A surface Co atom (bonded to 9 Co, and to N of the adsorbate; 0.2 Å above the adsorbate-free surface's top heavy atom; one of 2 alike) beside intact adsorbed benzotriazole on pristine Co(0001) (adsorbate coverage of 1.19 per nm²) was studied in RPBE ΔSCF on r²SCAN+rVV10 geometries (remark: its lab check passed, but had no case like this; its calibration, in a metal, may not carry over; about the mean of a spin-split line), where its Co 2p3/2 BE (vs. EF, one-point calibration to experiment) equals 778.14 eV.